Simulation summary

compound	symmetry	system	theory	remark	result
C54 TiGe2	-	+1% strain applied along the [100] axis	r²SCAN+rVV10	-	DOS near EF (about ±0.2 eV) 0.327 states/eV per atom; strain energy 1.020 meV per atom; axial stress under uniaxial loading (tensile positive) 2.145 GPa
CaCrF6	R-3, #148	-	r²SCAN+SOC	doubtful	DOS near EF (about ±0.2 eV) 0.926 states/eV per atom
Ni2CuSn4	R-3m, #166	+2% equibiaxial strain in (0001), other strain components zero	DFT-r2SCAN	-	DOS near EF (about ±0.2 eV) 0.349 states/eV per atom; strain energy 9.706 meV per atom; ⟨σ∥⟩ (tension positive) 4.112 GPa
Ni3In	P63/mmc, #194	-	r²SCAN+rVV10	-	DOS near EF (about ±0.2 eV) 0.840 states/eV per atom; spin polarisation near the Fermi level -61.52 %; maximum atom-resolved spin moment 0.325 Bohr magnetons
MnP-type WP	Pnma, #62	+1.5% uniaxial deformation along [010], cell otherwise fixed	DFT-r2SCAN	-	DOS near EF (about ±0.2 eV) 0.381 states/eV per atom; strain energy 3.188 meV per atom; axial stress under uniaxial loading (tensile positive) 4.710 GPa
TaMoW6	Cmmm, #65	-	DFT-r2SCAN	doubtful	DOS near EF (about ±0.2 eV) 0.370 states/eV per atom
HfTaAl	P63/mmc, #194	-	DFT-PBEsol	-	DOS near EF (about ±0.2 eV) 0.386 states/eV per atom; modulus of rigidity (Hill average) 78.38 GPa; VRH-averaged elastic modulus E 200.9 GPa; elastic stiffness c11 269.0 GPa; elastic stiffness c12 125.8 GPa; elastic stiffness c13 60.19 GPa
Ga3AlN3As	Pm, #6	-	DFT-r2SCAN	-	DOS near EF (about ±0.2 eV) 0.039 states/eV per atom
Mn2Pt3Al	P4mm	-	DFT (LDA)	-	DOS near EF (about ±0.2 eV) 0.643 states/eV per atom; spin polarisation near the Fermi level 18.46 %; maximum atom-resolved spin moment 3.363 Bohr magnetons
SrS4	C2/c, #15	-	DFT-r2SCAN	-	DOS near EF (about ±0.2 eV) 0.475 states/eV per atom
ZrTaNb	P3m1, #156	biaxial ε∥ = -3.6%, (0001) plane	DFT-HSE06	-	DOS near EF (about ±0.2 eV) 0.878 states/eV per atom; Fermi velocity averaged over the Fermi surface 4.139 10⁵ m/s
Co4PtPd2Ni3	P4mm, #99	pressurized to 10 GPa	v2-sregTM	-	DOS near EF (about ±0.2 eV) 0.974 states/eV per atom; spin polarisation near the Fermi level -64.02 %; maximum atom-resolved spin moment 1.859 Bohr magnetons
Z-phase NbCrN	-	-0.5% strain applied along the [110] axis	DFT-PBEsol	-	DOS near EF (about ±0.2 eV) 0.373 states/eV per atom; strain energy 0.606 meV per atom; axial stress under uniaxial loading (tensile positive) -3.415 GPa
BaCoGa6	P4/mmm	-	DFT-r2SCAN	-	DOS near EF (about ±0.2 eV) 0.454 states/eV per atom
MgHg3S2Se2	R3m, #160	-	DFT-r2SCAN	-	DOS near EF (about ±0.2 eV) 0.390 states/eV per atom
MgLaIrGe2	I-4m2, #119	+2.4% strain applied along the [001] axis	HSEsol	-	DOS near EF (about ±0.2 eV) 0.310 states/eV per atom; strain energy 5.507 meV per atom; axial stress under uniaxial loading (tensile positive) 3.739 GPa
Pt4Cu3	R3, #146	-1.5% uniaxial deformation along [1-100], cell otherwise fixed	DFT-PBEsol	-	DOS near EF (about ±0.2 eV) 0.798 states/eV per atom; strain energy 4.458 meV per atom; axial stress under uniaxial loading (tensile positive) -5.650 GPa
Pd4PtTe	C2/m, #12	-	DFT-PBEsol	-	DOS near EF (about ±0.2 eV) 0.840 states/eV per atom
TaNbIr6	P-6m2, #187	biaxial ε∥ = +3%, (0001) plane	vdW-DF-C09	-	DOS near EF (about ±0.2 eV) 0.420 states/eV per atom
Al5PtNi2	I4/mmm, #139	with the lattice vectors of Fe5PtNi2	DFT-r2SCAN	-	DOS near EF (about ±0.2 eV) 0.174 states/eV per atom
Ta2C3	Cmcm, #63	-	DFT-PBEsol	-	DOS near EF (about ±0.2 eV) 0.317 states/eV per atom
MgCu2WN4	I-42m, #121	+3% uniaxial deformation along [100], cell otherwise fixed	DFT-PBEsol	-	DOS near EF (about ±0.2 eV) 0.708 states/eV per atom; strain energy 6.273 meV per atom; axial stress under uniaxial loading (tensile positive) 5.774 GPa
MgZrSc5Sn	Amm2, #38	-	DFT-HSE06	-	DOS near EF (about ±0.2 eV) 1.054 states/eV per atom
Cd3ZnS3Se	P4/mmm, #123	-	DFT-PBEsol	-	DOS near EF (about ±0.2 eV) 0.192 states/eV per atom; modulus of rigidity (Hill average) 37.27 GPa; VRH-averaged elastic modulus E 97.33 GPa; elastic stiffness c11 137.7 GPa; elastic stiffness c12 54.48 GPa; elastic stiffness c13 55.55 GPa
6R-TaS2	-	-	TM	-	DOS near EF (about ±0.2 eV) 0.576 states/eV per atom
Mg4Sc2N	I4/mmm, #139	-	HSE03	-	DOS near EF (about ±0.2 eV) 0.799 states/eV per atom
Sr2FeMoSe6	Fm-3m, #225	-	LDA (VWN)	-	DOS near EF (about ±0.2 eV) 0.938 states/eV per atom; spin polarisation near the Fermi level -2.04 %; maximum atom-resolved spin moment 2.732 Bohr magnetons
TaMoCo5Rh	P4/mmm	-	DFT-r2SCAN	doubtful: a missing or small moment may come from starting with too little spin, or none	DOS near EF (about ±0.2 eV) 0.810 states/eV per atom
Hf2PdSi2	C2/m, #12	with the lattice vectors of Hf2CoSi2	vdW-DF-cx	-	DOS near EF (about ±0.2 eV) 0.396 states/eV per atom
CeBiTe	P4/nmm, #129	biaxial ε∥ = -1.5%, (100) plane	DFT-HSE06	-	DOS near EF (about ±0.2 eV) 0.118 states/eV per atom; spin polarisation near the Fermi level 0.99 %; maximum atom-resolved spin moment 0.982 Bohr magnetons
L21 Ni2FeAl	-	-	WC	-	DOS near EF (about ±0.2 eV) 0.985 states/eV per atom; Fermi velocity averaged over the Fermi surface 2.838 10⁵ m/s; spin polarisation near the Fermi level -54.65 %; maximum atom-resolved spin moment 2.703 Bohr magnetons
Sr2Ni3ZnGe4	P-4m2, #115	with the lattice vectors of Sr2Pt3ZnGe4	DFT-r2SCAN	-	DOS near EF (about ±0.2 eV) 0.495 states/eV per atom; modulus of rigidity (Hill average) 32.15 GPa; VRH-averaged elastic modulus E 79.66 GPa; elastic stiffness c11 103.1 GPa; elastic stiffness c12 18.05 GPa; elastic stiffness c13 33.60 GPa